{"compound": "gas-phase reaction e + SiCl2I → SiClI + Cl⁺ + 2e", "method": "CCSD(T)//ωB97X-D3(BJ)", "remark": "not checked against measurements", "thermochemical threshold energy at 0 K [eV]": 15.74}
{"compound": "the gas-phase ion-pair formation e⁻ + SiMe2(NCO) → SiMe(NCO)⁺ + CH3⁻ + e⁻", "method": "PBE0-D3(BJ)//ωB97X-D3(BJ)", "remark": "not checked against measurements", "thermochemical threshold energy at 0 K [eV]": 10.77}
{"compound": "gas-phase dissociative ionization e⁻ + Zn(NHtBu)2 → Zn(NHtBu) + NHtBu⁺ (rearranged) + 2 e⁻", "method": "r²SCAN-D4//ωB97X-D3(BJ)", "remark": "not checked against measurements", "thermochemical threshold energy at 0 K [eV]": 8.23}
{"compound": "gas-phase dissociative electron attachment e⁻ + SnCl2(NMe2) → SnCl2 + NMe2⁻", "method": "ωB97M-V//ωB97X-D3(BJ)", "remark": "not checked against measurements", "thermochemical threshold energy at 0 K [eV]": 0.56}
{"compound": "dissociative electron capture by gaseous SbOF3 to give SbF3⁻ and atomic oxygen", "method": "PBE0-D3(BJ)//ωB97X-D3(BJ)", "remark": "not checked against measurements", "thermochemical threshold energy at 0 K [eV]": 0.74}
{"compound": "the gas-phase dissociative electron attachment e⁻ + SiCl2(NH2)2 → SiCl(NH2)2⁻ + Cl", "method": "ωB97M-V//ωB97X-D3(BJ)", "remark": "not checked against measurements", "thermochemical threshold energy at 0 K [eV]": 3.36}
{"compound": "gas-phase dissociative electron attachment e⁻ + SnH(OMe) → Sn(OMe)⁻ + H", "method": "PBE0-D3(BJ)//ωB97X-D3(BJ)", "remark": "not checked against measurements", "thermochemical threshold energy at 0 K [eV]": 1.58}
{"compound": "the gas-phase dissociative electron attachment e⁻ + TeO2(OH) → TeO2 + OH⁻", "method": "CCSD(T)//ωB97X-D3(BJ)", "remark": "not checked against measurements", "thermochemical threshold energy at 0 K [eV]": -0.37}
{"compound": "gas-phase dissociative electron attachment e⁻ + B(tBu)Cl2 → B(tBu)Cl + Cl⁻", "method": "PBE0-D3(BJ)//ωB97X-D3(BJ)", "remark": "not checked against measurements", "thermochemical threshold energy at 0 K [eV]": 1.62}
{"compound": "gas-phase dissociative electron attachment e⁻ + InMe2(nBu) → InMe2⁻ + nBu", "method": "ωB97M-V//ωB97X-D3(BJ)", "remark": "not checked against measurements", "thermochemical threshold energy at 0 K [eV]": 1.35}
{"compound": "gas-phase ion-pair dissociation e⁻ + CrI2 → CrI⁺ + I⁻ + e⁻", "method": "r²SCAN-D4//ωB97X-D3(BJ)", "remark": "not checked against measurements", "thermochemical threshold energy at 0 K [eV]": 7.42}
{"compound": "dissociative electron attachment to gas-phase GeHI yielding I⁻ and GeH", "method": "PBE0-D3(BJ)//ωB97X-D3(BJ)", "remark": "not checked against measurements", "thermochemical threshold energy at 0 K [eV]": -0.09}
{"compound": "the gas-phase dissociative electron attachment e⁻ + BCl2(NH2) → BCl2⁻ + NH2", "method": "ωB97M-V//ωB97X-D3(BJ)", "remark": "not checked against measurements", "thermochemical threshold energy at 0 K [eV]": 4.44}
{"compound": "formation of a rearranged RhI2⁺ ion via e⁻ + RhI3 → RhI2⁺ + I + 2e⁻ in the gas phase", "method": "PBE0-D3(BJ)//ωB97X-D3(BJ)", "remark": "not checked against measurements; includes a large, rough spin-orbit shift; a ground state's spin is unsure", "thermochemical threshold energy at 0 K [eV]": 10.34}
{"compound": "the gas-phase dissociative ionization e⁻ + PMe2(SMe) → PMe2⁺ + SMe + 2 e⁻", "method": "ωB97M-V//ωB97X-D3(BJ)", "remark": "not checked against measurements", "thermochemical threshold energy at 0 K [eV]": 10.64}
{"compound": "gas-phase dissociative ionization e⁻ + SiH2Me2 → SiHMe2 + H⁺ + 2 e⁻", "method": "CCSD(T)//ωB97X-D3(BJ)", "remark": "not checked against measurements", "thermochemical threshold energy at 0 K [eV]": 17.58}
{"compound": "gas-phase dissociative electron attachment e⁻ + SbH2Et → SbHEt⁻ + H", "method": "ωB97M-V//ωB97X-D3(BJ)", "remark": "not checked against measurements", "thermochemical threshold energy at 0 K [eV]": 1.67}
{"compound": "the gas-phase dissociative electron attachment e⁻ + RuF2(CO)2 → RuF(CO)2 + F⁻", "method": "r²SCAN-D4//ωB97X-D3(BJ)", "remark": "not checked against measurements; a ground state's spin is unsure", "thermochemical threshold energy at 0 K [eV]": 0.18}
{"compound": "the gas-phase dissociative ionization e⁻ + SO2I2 → SOI2⁺ (rearranged) + O + 2 e⁻", "method": "ωB97M-V//ωB97X-D3(BJ)", "remark": "not checked against measurements", "thermochemical threshold energy at 0 K [eV]": 13.31}
{"compound": "gas-phase dissociative electron attachment e⁻ + WMe → W⁻ + CH3", "method": "r²SCAN-D4//ωB97X-D3(BJ)", "remark": "not checked against measurements", "thermochemical threshold energy at 0 K [eV]": 1.85}
{"compound": "gas-phase dissociative electron attachment e⁻ + Nb(NEt2) → Nb + NEt2⁻", "method": "CCSD(T)//ωB97X-D3(BJ)", "remark": "not checked against measurements", "thermochemical threshold energy at 0 K [eV]": 2.82}
{"compound": "electron-impact cracking of AlCl(OH2) gas to Al(OH2)⁺ + Cl + 2e⁻", "method": "r²SCAN-D4//ωB97X-D3(BJ)", "remark": "not checked against measurements", "thermochemical threshold energy at 0 K [eV]": 10.37}
{"compound": "gas-phase dissociative electron attachment e⁻ + HfMeCl3 → HfMeCl2⁻ + Cl", "method": "r²SCAN-D4//ωB97X-D3(BJ)", "remark": "not checked against measurements", "thermochemical threshold energy at 0 K [eV]": 4.58}
{"compound": "the gas-phase ion-pair formation e⁻ + WI3 → WI2⁺ + I⁻ + e⁻", "method": "B2GP-PLYP-D3(BJ)//ωB97X-D3(BJ)", "remark": "not checked against measurements", "thermochemical threshold energy at 0 K [eV]": 7.91}